Computed values

harmonic transition-state theory on optB88-vdW//rev-vdW-DF2 predicts that the reaction HCN* → CN* + H* on Si/Ti-terminated C54-TiSi2(131) (axes a < b < c) (remark: the same calculation in rev-vdW-DF2 missed its lab check on barriers) has a log10 of the backward rate constant in site⁻¹ s⁻¹ at 300 °C and unit coverages of 8.4 and a log₁₀ of the surface reaction probability per collision from the gas phase at 300 °C of 0.0. harmonic transition-state theory on RPBE//rev-vdW-DF2 gives the reaction RhCp(CO)2* + H* → Rh(CO)2* + CpH* on Rh(211) (remark: the saddle is only one stage's, and another may be higher; DFT didn't follow the whole path) a log10 of the backward rate constant in site⁻¹ s⁻¹ at 300 °C and unit coverages of 5.6. harmonic transition-state theory on rev-vdW-DF2 gives the reaction between adsorbed Al(CH₃CH(CH₂)CH₃)2 and adsorbed TaI₅ yielding Al(CH₃CH(CH₂)CH₃)2I and TaI₄ adsorbates on aluminum-terminated Al₃Ta(110) (remark: this method missed its lab check on barriers; close to its periodic image, so may depend on the cell's size) a log10 of the backward rate constant in site⁻¹ s⁻¹ at 300 °C and unit coverages of 1.3. harmonic transition-state theory on rev-vdW-DF2 predicts that MoOCl₄* + SiI₃* → MoOCl₃* + SiClI₃* on tetragonal MoSi₂(112) (Si termination) (remark: this method missed its lab check on barriers; an adsorbate has partly split; the surface itself rearranges; a much lower path may exist) has a log10 of the backward rate constant in site⁻¹ s⁻¹ at 300 °C and unit coverages of -11.0. harmonic transition-state theory on RPBE//rev-vdW-DF2 gives the decomposition of adsorbed Al(acac)(CH3CH(CH2)CH3)2 to adsorbed Al(CH3CH(CH2)CH3)2 and adsorbed acetylacetonate on the Al/Rh-terminated (110) surface of RhAl (acac: acetylacetonate) (remark: the barrier may be too low, as DFT didn't follow the whole path; DFT didn't follow the whole path) a log10 of the backward rate constant in site⁻¹ s⁻¹ at 300 °C and unit coverages of 12.6 and a log₁₀ of the surface reaction probability per collision from the gas phase at 300 °C of -18.4. harmonic transition-state theory on optB88-vdW//rev-vdW-DF2 gives the reaction CHNH2* → CHNH* + H* on Si-terminated tetragonal WSi2(112) (remark: the same calculation in rev-vdW-DF2 missed its lab check on barriers) a log10 of the backward rate constant in site⁻¹ s⁻¹ at 300 °C and unit coverages of 3.0. harmonic transition-state theory on RPBE//rev-vdW-DF2 gives CO₂(a) → CO(a) + O(a) on the Ru(10-15) surface with a preadsorbed oxygen density of 8.9 atoms/nm² (surface cell area 1.35 nm²) (remark: the layer rearranges into a higher form than its reference, and a lower one may exist; the barrier may be too high, as the path starts above the reactants' lowest state; the search may have missed a lower arrangement of the layer) a log10 of the backward rate constant in site⁻¹ s⁻¹ at 300 °C and unit coverages of 7.1. harmonic transition-state theory on RPBE//rev-vdW-DF2 predicts that the bond-breaking step that turns adsorbed AlH(CH₃)₂Cl into adsorbed Al(CH₃)₂Cl plus hydrogen adatom on Al/Ir-terminated IrAl(110) has a log10 of the backward rate constant in site⁻¹ s⁻¹ at 300 °C and unit coverages of 10.9.